Computed values

Crystal; Space group; Case; Functional; Remark; IP [eV]
CoCuK2H6(11-20) surface; P-3m1; 11.1-Å-thick slab; PBEsol; -; 3.05
Ga2In6TeSe7; Cm; 2D form, 1L; TM; doubtful; 5.83
NaBeP; P-6m2; (11-20) surface, 20.1 Å film; HSE06; -; 4.33
Tl2FrCl3(100) surface; I4/mmm; 7.0-Å-thick slab; HSE06; -; 5.94
Zn4BeS5(100) surface; I-4m2; 5.6-Å-thick slab; PBEsol; -; 5.95
NiGeO3(11-20) surface; R-3; 9.9-Å-thick slab; HSE06; -; 8.03
Hg2SSe; I-42d; (110) surface, 6.4 Å film; LDA; -; 5.53
ZnTl2F4(100) surface; I4/mmm; 8.2-Å-thick slab; PBEsol; -; 6.30
ZnCdMgTe3; -; thin film exposing the (010) face, film thickness ~9 Å, plane indexed on the ordered lattice, Se replacing the outermost Te atoms; vdW-DF-C09; -; 5.60
MgKRbH4(100) surface; I4mm; 6.1-Å-thick slab; PBEsol; -; 3.44
MoReS4; Cm; sheet, 2 layers; rVV10; doubtful; 4.84
IrSbTe; P213; (001) surface, 12.8 Å film; vdW-DF-cx; -; 4.96
CdK2SbH(100) surface; P21/m; 14.1-Å-thick slab; HSE06; -; 2.21
PbFCl-type NdSF(001) surface; -; 13.6-Å-thick slab; r2SCAN; doubtful: the cell isn't fully relaxed; 6.72
SnPb3Se4(110) surface; P4/mmm; 12.1-Å-thick slab; HISS; -; 4.69
ScSbSe2Te; Cm; 2D form, thickness of 2 layers; HSE06+D3(BJ); doubtful; 4.88
RhNaRb2Br6(11-20) surface; P-3m1; 11.0-Å-thick slab; vdW-DF-cx; -; 5.37
CdBeO2(110) surface; I-42d; 4.9-Å-thick slab; TASK; -; 5.56
TaSe2H; R3m; 2D form, thickness of 2 layers; r²SCAN+D3(BJ); -; 5.90
Ga4AlP4As; I-4m2; (100) surface, 7.8 Å film; r²SCAN+D3(BJ); -; 5.53
SnTiZrS6; R3; 2D form, 1L; LDA; doubtful; 6.71
Cu2O3(110) surface; Fdd2; 14.9-Å-thick slab; r²SCAN+rVV10; -; 7.24
RbCsTe3(110) surface; Cmc21; 20.5-Å-thick slab; LDA; -; 4.12
Hg2Cd3S3Se2(100) surface; C2; 4.7-Å-thick slab; PBEsol; -; 5.77